the reaction Ni(iPr-dad)2(g) + 4 H2(g) → Ni(s) + 2 CH3CHCH2(g) + 4 HCN(g) + 6 CH4(g), iPr-dad: 1,4-diisopropyl-1,4-diazabutadiene / r2SCAN+rVV10//rev-vdW-DF2 (remark: this method missed its lab check, putting depositions too far uphill) / electronic reaction energy 2.80 eV / reaction free energy with each gas at 1 bar (200 °C) -3.37 eV / reaction free energy with each gas at 1 bar (300 °C) -4.62 eV / reaction free energy with each gas at 1 bar (400 °C) -5.83 eV
reaction Rh(EtCp)(chd)(g) + 9/2 CH3OH(g) → Rh(s) + 13/2 C2H4(g) + 9/2 HCHO(g), chd: 1,3-cyclohexadiene / optB88-vdW//rev-vdW-DF2 (remark: this method missed its lab check, putting depositions too far uphill) / electronic reaction energy 6.34 eV / reaction free energy with each gas at 1 bar (200 °C) 1.19 eV / reaction free energy with each gas at 1 bar (300 °C) 0.28 eV / reaction free energy with each gas at 1 bar (400 °C) -0.62 eV
reaction W(CO)6(g) + 9/2 N2H4(g) → W(s) + 6 HCN(g) + 3/2 N2(g) + 6 H2O(g) / optB88-vdW//rev-vdW-DF2 (remark: this method missed its lab check, putting depositions too far uphill) / electronic reaction energy 1.60 eV / reaction free energy with each gas at 1 bar (200 °C) -4.85 eV / reaction free energy with each gas at 1 bar (300 °C) -6.02 eV / reaction free energy with each gas at 1 bar (400 °C) -7.19 eV
reaction IrCp(CO)2(g) + 1/2 H2(g) → Ir(s) + CpH(g) + 2 CO(g) / r2SCAN+rVV10//rev-vdW-DF2 (remark: this method missed its lab check, putting depositions too far uphill) / electronic reaction energy 1.28 eV / reaction free energy with each gas at 1 bar (200 °C) 0.16 eV / reaction free energy with each gas at 1 bar (300 °C) -0.07 eV / reaction free energy with each gas at 1 bar (400 °C) -0.29 eV
reaction Al(C2H5)3(g) + 1/3 [CuCl]3(g) → Cu(s) + Al(C2H5)2Cl(g) + 1/2 C2H4(g) + 1/2 C2H6(g) / r2SCAN+rVV10//rev-vdW-DF2 (remark: this method missed its lab check, putting depositions too far uphill) / electronic reaction energy -1.50 eV / reaction free energy with each gas at 1 bar (200 °C) -1.86 eV / reaction free energy with each gas at 1 bar (300 °C) -1.94 eV / reaction free energy with each gas at 1 bar (400 °C) -2.01 eV
reaction Co(iPr-amd)2(g) + 3/2 chd(g) → Co(s) + 21/2 C2H4(g) + 4 HCN(g), chd: 1,3-cyclohexadiene, iPr-amd: N,N'-diisopropylacetamidinate / optB88-vdW//rev-vdW-DF2 (remark: this method missed its lab check, putting depositions too far uphill) / electronic reaction energy 12.06 eV / reaction free energy with each gas at 1 bar (200 °C) 1.34 eV / reaction free energy with each gas at 1 bar (300 °C) -0.65 eV / reaction free energy with each gas at 1 bar (400 °C) -2.61 eV
gas–solid reaction 5 Mo(C6H6)2(g) + 3 SiHCl3(g) + 3 H2(g) → Mo5Si3(s) + 10 C6H6(g) + 9 HCl(g) / r2SCAN+rVV10//rev-vdW-DF2 (remark: this method missed its lab check, putting depositions too far uphill) / electronic reaction energy -3.50 eV / reaction free energy with each gas at 1 bar (200 °C) -9.32 eV / reaction free energy with each gas at 1 bar (300 °C) -10.53 eV / reaction free energy with each gas at 1 bar (400 °C) -11.72 eV
reaction MoH2Cp2(g) + 10 O2(g) → Mo(s) + 10 CO2(g) + 6 H2(g) / RPBE//rev-vdW-DF2 (remark: this method missed its lab check, putting depositions too far uphill) / electronic reaction energy -40.15 eV / reaction free energy with each gas at 1 bar (200 °C) -43.39 eV / reaction free energy with each gas at 1 bar (300 °C) -43.94 eV / reaction free energy with each gas at 1 bar (400 °C) -44.52 eV